{"formula": "α-Zr", "sg": "P63/mmc, no. 194", "case": "substitutional Hf atom (HfZr), 1 in every 36 substituted", "xc": "DFT-LDA", "length of lattice vector a [Å]": 3.155, "cell length c [Å]": 5.069, "avg. dopant–NN distance (12 neighbors) [Å]": 3.127, "ΔV/V (per-atom volumes) [%]": -0.102}
{"formula": "monoclinic LiAgF4", "sg": "P21/c, no. 14", "case": "(001) slab, 8.1 Å thick", "xc": "GGA-PBEsol", "IP [eV]": 8.79}
{"formula": "monoclinic WTiO4", "sg": "P21/c, no. 14", "case": "(001) slab, 7.5 Å thick", "xc": "GGA-PBE", "mean density of states in a window of roughly ±0.2 eV centred on E_F [states/eV per atom]": 0.424}
{"formula": "CoV2O4", "sg": "Fd-3m", "case": "neutral O vacancy, 28-atom cell", "xc": "GGA-PBEsol", "remark": "doubtful: the result may have an error that comes from the set-up or the analysis", "net spin magnetic moment per cell [Bohr magnetons]": 6.382}
{"formula": "SnGeSi2O8", "sg": "Pm", "xc": "GGA-PBE", "remark": "doubtful: it includes the strain energy of another functional's geometry", "formation energy per atom [eV atom⁻¹]": -1.96}
{"formula": "inverse Heusler Mn2RuSi", "sg": "F-43m", "case": "neutral Ru-on-Si antisite, 32-atom cell", "xc": "SCAN", "remark": "doubtful", "mean density of states in a window of roughly ±0.4 eV centred on E_F [states/eV per atom]": 0.535, "spin polarization near the Fermi level [%]": 42.89, "net spin magnetic moment per cell [Bohr magnetons]": 11.96, "largest atomic spin magnetic moment [Bohr magnetons]": 3.230}
{"formula": "rhombohedral ordered Sc0.5Ga0.5N", "sg": "R-3m, no. 166", "xc": "GGA-PBEsol", "length of lattice vector a [Å]": 3.109, "cell length c [Å]": 14.77, "mass per unit volume [g/cm3]": 5.749, "avg. NN distance r_NN [Å]": 2.163, "smallest interatomic separation [Å]": 2.150}
{"formula": "rhombohedral In2Te3", "sg": "R-3m, no. 166", "xc": "PBE+D3(BJ)", "mean density of states in a window of roughly ±0.2 eV centred on E_F [states/eV per atom]": 0.275}